Crystal  Space group  Case  Theory  Remark  Result
wurtzite aluminium nitride  #186  oxygen atom occupying a nitrogen lattice site neighboring a germanium atom occupying an aluminum lattice site, in its lowest form at each charge  hybrid DFT (HSE06)  not checked against measurements  P$_{min}$ (q = 0), lowest principal value of the elastic dipole tensor P$_{ij}$ (P > 0 for expansion) 3.2 eV; intermediate principal elastic dipole component, charge 0 (sign convention: positive = expansive) 3.3 eV; highest principal component of the elastic dipole tensor, P$_{max}$ (charge state 0, positive for expansion of the host) 15.5 eV
m-hafnium(IV) oxide  -  lead atom occupying a hafnium lattice site, in its lowest form at each charge  hybrid DFT (HSE06)  the supercell may bias an open shell's anisotropy; not checked against measurements  lowest eigenvalue of the elastic dipole tensor in charge state +1, with the Fermi level at the VBM (positive for lattice expansion) 3.4 eV; middle eigenvalue of the elastic dipole tensor, charge state +1, E$_{F}$ at the valence band maximum (positive for lattice expansion) 7.4 eV; maximum eigenvalue of the elastic dipole tensor P$_{ij}$ for q = +1 and E$_{F}$ = E$_{VBM}$ (positive = expansive) 10.9 eV
monoclinic zirconium(IV) oxide  -  interstitial nitrogen, in its lowest form at each charge  DD-r2SCAN  not checked against measurements  lowest eigenvalue of the elastic dipole tensor in charge state +1, with the Fermi level at the VBM (positive for lattice expansion) -1.8 eV; middle eigenvalue of the elastic dipole tensor, charge state +1, E$_{F}$ at the valence band maximum (positive for lattice expansion) 5.4 eV; maximum eigenvalue of the elastic dipole tensor P$_{ij}$ for q = +1 and E$_{F}$ = E$_{VBM}$ (positive = expansive) 9.6 eV
3C-SiC  F-43m  B on C's site next to a vacancy of C, in its lowest form at each charge  hybrid DFT (HSE06)  not checked against measurements  lowest eigenvalue of the elastic dipole tensor in charge state +1, with the Fermi level at the VBM (positive for lattice expansion) 3.2 eV; middle eigenvalue of the elastic dipole tensor, charge state +1, E$_{F}$ at the valence band maximum (positive for lattice expansion) 6.1 eV; maximum eigenvalue of the elastic dipole tensor P$_{ij}$ for q = +1 and E$_{F}$ = E$_{VBM}$ (positive = expansive) 8.0 eV
monoclinic indium gallium zinc oxide (InGaZnO$_{4}$)  #10  antisite zinc on the gallium sublattice neighboring a tungsten atom occupying an indium lattice site, with its cations ordered, in its lowest form at each charge  DD-r2SCAN  the supercell may bias an open shell's anisotropy; not checked against measurements  lowest eigenvalue of the elastic dipole tensor in charge state +1, with the Fermi level at the VBM (positive for lattice expansion) -1.0 eV; middle eigenvalue of the elastic dipole tensor, charge state +1, E$_{F}$ at the valence band maximum (positive for lattice expansion) 3.2 eV; maximum eigenvalue of the elastic dipole tensor P$_{ij}$ for q = +1 and E$_{F}$ = E$_{VBM}$ (positive = expansive) 7.2 eV
c-elemental silicon  -  interstitial osmium, in its lowest form at each charge  hybrid DFT (HSE06)  -  lowest eigenvalue of the elastic dipole tensor in charge state -1, with the Fermi level at the VBM (positive for lattice expansion) -1.2 eV; middle eigenvalue of the elastic dipole tensor, charge state -1, E$_{F}$ at the valence band maximum (positive for lattice expansion) -0.8 eV; maximum eigenvalue of the elastic dipole tensor P$_{ij}$ for q = -1 and E$_{F}$ = E$_{VBM}$ (positive = expansive) -0.8 eV
wurtzite gallium mononitride  #186  molybdenum atom occupying a gallium lattice site, in its lowest form at each charge  DFT (r2SCAN)  not checked against measurements  lowest eigenvalue of the elastic dipole tensor in charge state +2, with the Fermi level at the VBM (positive for lattice expansion) 1.6 eV; middle eigenvalue of the elastic dipole tensor, charge state +2, E$_{F}$ at the valence band maximum (positive for lattice expansion) 9.6 eV; maximum eigenvalue of the elastic dipole tensor P$_{ij}$ for q = +2 and E$_{F}$ = E$_{VBM}$ (positive = expansive) 11.0 eV
β-trisilicon tetranitride  -  interstitial platinum, in its lowest form at each charge  hybrid DFT (HSE06)  the supercell may bias an open shell's anisotropy; not checked against measurements  lowest eigenvalue of the elastic dipole tensor in charge state +1, with the Fermi level at the VBM (positive for lattice expansion) 0.0 eV; middle eigenvalue of the elastic dipole tensor, charge state +1, E$_{F}$ at the valence band maximum (positive for lattice expansion) 4.0 eV; maximum eigenvalue of the elastic dipole tensor P$_{ij}$ for q = +1 and E$_{F}$ = E$_{VBM}$ (positive = expansive) 13.0 eV
alpha-Al2O3  R-3c  Na on Al's site, in its lowest form at each charge  DFT (r2SCAN)  not checked against measurements  lowest eigenvalue of the elastic dipole tensor in charge state -2, with the Fermi level at the VBM (positive for lattice expansion) 2.7 eV; middle eigenvalue of the elastic dipole tensor, charge state -2, E$_{F}$ at the valence band maximum (positive for lattice expansion) 22.3 eV; maximum eigenvalue of the elastic dipole tensor P$_{ij}$ for q = -2 and E$_{F}$ = E$_{VBM}$ (positive = expansive) 22.3 eV
beta-Ga2O3  C2/m  N on O's site, in its lowest form at each charge  DFT (r2SCAN)  not checked against measurements  lowest eigenvalue of the elastic dipole tensor in charge state +1, with the Fermi level at the VBM (positive for lattice expansion) -6.8 eV; middle eigenvalue of the elastic dipole tensor, charge state +1, E$_{F}$ at the valence band maximum (positive for lattice expansion) 5.4 eV; maximum eigenvalue of the elastic dipole tensor P$_{ij}$ for q = +1 and E$_{F}$ = E$_{VBM}$ (positive = expansive) 9.5 eV
monoclinic hafnium zirconate (HfZrO$_{4}$)  #7  interstitial chromium, an ordered alloy, in the lowest form on its migration path  DFT-PBEsol  a rival form or path lies close; the supercell may bias an open shell's anisotropy; not checked against measurements  P$_{min}$ (q = 0), lowest principal value of the elastic dipole tensor P$_{ij}$ (P > 0 for expansion) 12.4 eV; intermediate principal elastic dipole component, charge 0 (sign convention: positive = expansive) 14.6 eV; highest principal component of the elastic dipole tensor, P$_{max}$ (charge state 0, positive for expansion of the host) 16.3 eV
zircon-type hafnium(IV) silicate  -  lanthanum atom occupying a hafnium lattice site, in its lowest form at each charge  DD-r2SCAN  the supercell may bias an open shell's anisotropy; not checked against measurements  lowest eigenvalue of the elastic dipole tensor in charge state +1, with the Fermi level at the VBM (positive for lattice expansion) 27.0 eV; middle eigenvalue of the elastic dipole tensor, charge state +1, E$_{F}$ at the valence band maximum (positive for lattice expansion) 27.8 eV; maximum eigenvalue of the elastic dipole tensor P$_{ij}$ for q = +1 and E$_{F}$ = E$_{VBM}$ (positive = expansive) 39.3 eV